Simulation summary

GaPTe2Se2 (No. 1); r2SCAN meta-GGA (remark: without LO-TO splitting); highest Γ-point phonon frequency: 394 cm⁻¹
WVS2Se2 (No. 187); rVV10; calculated band gap Eg: 0.00 eV